compound; symmetry; theory; r2SCAN gap with SOC [eV]; expt.
HP-bismuth oxide; #159; r²SCAN with spin–orbit coupling; 1.99; Bi2O3 (P21/c): band gap = 2.8 eV (approximate)
CuAsO4; C2/c; r²SCAN with spin–orbit coupling; 1.30; -